Computed values

* wurtzite GaP (space group P63mc), neutral P vacancy, 36-atom cell: LDA average outward displacement of the defect's nearest neighbors -0.187 Å, largest host-atom relaxation distance 0.328 Å
* Cu2Zn (space group C2/m), (100) surface, 7.9 Å film: LDA (remark: doubtful: it includes the strain energy of another functional's geometry) surface energy 1.68 J m⁻²
* CsK3Tl4O4 (space group P1): PBEsol m_h* (harmonic average over directions) 1.866 mₑ, polycrystalline shear modulus in the Voigt-Reuss-Hill approximation 11.70 GPa, aggregate Young's modulus Y (VRH) 29.62 GPa, highest zone-center phonon frequency of the computed cell 356.8 cm^-1, mixing energy relative to KTlO and CsTlO in the C2/m structure 10.82 meV atom⁻¹, Poisson's ratio from the Hill-averaged bulk and shear moduli 0.266
* diamond (carbon), (1 1 0) facet, d_slab = 8.8 Å, hydrogen termination: HSE06@PBE calculated minimum direct energy gap 2.828 eV [lab value: bulk C (diamond, Fd-3m): smallest direct gap = 7.12 eV (natural diamond, onset of direct absorption, optical absorption)]
* magnesium metasilicate perovskite: HSE06@PBE calculated max. energy gap near E_F 7.832 eV, calculated energy gap between occupied and unoccupied states 7.832 eV [lab value: MgSiO3 (enstatite, Pbca): band gap = 8.8 eV (300 K, normal-incidence specular reflectance)]
* L12 Ni3Fe (space group Pm-3m): WC density of states within about 0.2 eV of the Fermi energy 0.759 states/eV per atom, spin polarisation near the Fermi level -59.51 %, largest atomic spin magnetic moment 2.889 μB [lab value: ordered moment = 3 μB (for Fe, ordered alloy, approximate value, neutron scattering)]
* Ti2GeO6 (space group C2): SevenNet-l3i5+D3(BJ) (machine-learned potential) Debye characteristic temperature from elastic data 262.9 K
* B2AlN3 (space group I-4m2), (100) surface, 6.8 Å film: PBE0@PBE valence band maximum below the vacuum level 6.85 eV